DFT results

Ag8As (I4/mmm); DFT (PBEsol); elastic stiffness c33: 129.9 GPa; elastic stiffness c44: 47.55 GPa; Voigt-Reuss-Hill Poisson ratio ν_VRH: 0.390; isotropic aggregate V_P: 3.845 km/s; speed of sound (shear waves, polycrystal): 1.635 km/s; Debye temperature from elastic wave velocities: 214.7 K
BaMg3La2 (P4/mmm); DFT (PBEsol); elastic stiffness c33: 39.43 GPa; elastic stiffness c44: 29.31 GPa; Voigt-Reuss-Hill Poisson ratio ν_VRH: 0.243; isotropic aggregate V_P: 3.531 km/s; speed of sound (shear waves, polycrystal): 2.058 km/s; Debye temperature from elastic wave velocities: 212.7 K